Calculated properties

CsNaCd2 (R3m) by vdW-DF3-opt2 => crystallographic density Dx 4.02 g/cm^3, energy relative to the most stable decomposition products 22 meV atom⁻¹, DOS(EF) 0.51 per eV per atom
CuSn2As3 (Cc) by r²SCAN+rVV10 => crystallographic density Dx 5.77 g/cm^3, energy relative to the most stable decomposition products -27 meV atom⁻¹, E_coh 3.47 eV/atom, DOS(EF) 0.01 per eV per atom
KGe3As3 (Pnma) by Boltzmann equation in r²SCAN+rVV10 => off-diagonal share of the phonon thermal conductivity at 300 K (r2SCAN including dispersion interactions) 4.19 %, κL,max/κL,min at 300 K (r2SCAN, BTE) 13.08, lattice thermal conductivity along the least conductive direction at 300 K (BTE, r2SCAN) 0.42 W/mK, mean phonon Γ/ω (r2SCAN+vdW, 300 K) 1.3 %, average lattice thermal conductivity at 300 K from the Boltzmann transport equation with r2SCAN 2.41 W/mK
BaHg2Bi (Pnma) by DFT (r2SCAN) => magnetization M 0.00 μ_B/atom
Ca2GaGeN (P2_1/m) by r²SCAN+rVV10 => phonon thermal conductivity κph in the direction where it is highest, from the Boltzmann equation with r2SCAN at 300 K 4.94 W/mK
indium fluoride (InF3) (R-3c), temperature: 300 by Boltzmann equation in PET-OMat, on a structure that the potential relaxed and DFT didn't => wave-like tunneling fraction of κL at 300 K from the Boltzmann transport equation with a machine learning potential 8.82 %, 4ph share of the total scattering rate of heat-carrying phonons at 300 K (phonon BTE with an ML potential) 20.5 %, Λ at κ_cum/κL = 0.5 (MLP-based phonon BTE, 300 K) 12.6 nm, 300 K lattice thermal conductivity (LTC) along a from the Peierls–Boltzmann equation using a machine-learned potential 3.06 W/mK, MLIP-based phonon thermal conductivity in the b direction at 300 K from Boltzmann transport theory 3.06 W/mK, lattice thermal conductivity along the c axis at 300 K (BTE, MLIP) 4.94 W/mK
Ba4ZrTi3O12 (I4mm) by G0W0 with spin-orbit coupling => calculated Eg 3.79 eV
Ca2Zr7O16 (R-3) by hybrid DFT (HSE06) => BTE-calculated κ_latt in the direction of easiest heat flow at 300 K (DFT-HSE06) 4.68 W/mK